Simulation summary

## L12 Pd₃Ti, Ni atom occupying a Ti lattice site (NiTi), substitution level 1/8
PBEsol results
remark: doubtful
DOS within ~0.4 eV of EF: 0.560 states/eV per atom

## BiAg₂O₄ (I4₁/a, #88)
LDA results
DOS within ~0.4 eV of EF: 0.488 states/eV per atom

## NbHf₄TiC₆ (P3m1, #156), O atom occupying a C lattice site (OC) (site 1 of 6), substitution level 1/24
HSE06 results
DOS within ~0.4 eV of EF: 0.150 states/eV per atom

## Ni₂La₃N₃Sb₂ (I4/mmm, #139)
r2SCAN+rVV10 results
DOS within ~0.4 eV of EF: 0.272 states/eV per atom

## Sc₁₂SbAsSe₁₀ (C2/m, #12)
r²SCAN results
DOS within ~0.4 eV of EF: 0.574 states/eV per atom
ΔH_mix relative to Sc₆AsSe₅ (C2/m) and Sc₆SbSe₅ (C2/m): 2.433 meV/atom

## InPtRh₂ (P4/mmm, #123)
GAM results
DOS within ~0.4 eV of EF: 0.979 states/eV per atom

## Al₈Cu₃Ru (Pm3̄m, #221)
HISS results
DOS within ~0.4 eV of EF: 0.338 states/eV per atom

## Mn₃Ge (P6₃/mmc, #194), Ag atom occupying a Ge lattice site (AgGe), 25% Ag substitution
TASK results
DOS within ~0.4 eV of EF: 0.631 states/eV per atom
spin polarisation near the Fermi level: -39.50 %
net magnetic moment of the simulation cell (spin only): 39.01 μ_B
highest spin magnetic moment among all atomic sites: 3.310 μ_B

## Sn₈IrLa₂ (Cmmm, #65), Ga atom occupying a Sn lattice site (GaSn) (site 2 of 3), substitution level 1/24
r²SCAN results
DOS within ~0.4 eV of EF: 0.377 states/eV per atom

## Zn₃AgBa₂Sb₄ (P4̄m2, #115), Sn atom occupying a Sb lattice site (SnSb) (site 1 of 3), 25% Sn substitution
r²SCAN results
DOS within ~0.4 eV of EF: 0.210 states/eV per atom

## MgY2Ag5 (I4/mmm), Gd substituting for Y, 1 in 8
PBEsol results
DOS within ~0.4 eV of EF: 0.634 states/eV per atom
spin polarisation near the Fermi level: -9.39 %
net magnetic moment of the simulation cell (spin only): 7.204 μ_B
highest spin magnetic moment among all atomic sites: 7.049 μ_B

## Mo₂VNb (Fm3̄m, #225), neutral Nb monovacancy (v_Nb), 32-atom supercell
HSE06 results
DOS within ~0.4 eV of EF: 0.613 states/eV per atom